{"formula": "CsSiB3O7", "sg": "Pna21, #33", "xc": "DFT (r2SCAN)", "electron polaron coupling constant α": 3.30, "electron polaron binding energy [meV]": 162, "conduction-band polaron mass [mₑ]": 1.1, "Fröhlich coupling constant α for holes": 9.52, "average LO phonon energy [meV]": 47}
{"formula": "CaScAlSiO6", "sg": "C2, #5", "xc": "DFT (r2SCAN)", "electron polaron coupling constant α": 6.90, "Fröhlich coupling constant α for holes": 9.98, "average LO phonon energy [meV]": 76}
{"formula": "Sr2CuO2Cl", "sg": "R-3m, #166", "xc": "DFT (r2SCAN)", "electron polaron coupling constant α": 2.51, "electron polaron binding energy [meV]": 93, "conduction-band polaron mass [mₑ]": 1.1, "Fröhlich coupling constant α for holes": 13.6, "average LO phonon energy [meV]": 36}
{"formula": "MgSnF4", "sg": "P-1, #2", "xc": "DFT (r2SCAN)", "electron polaron coupling constant α": 6.96, "Fröhlich coupling constant α for holes": 8.45, "average LO phonon energy [meV]": 40}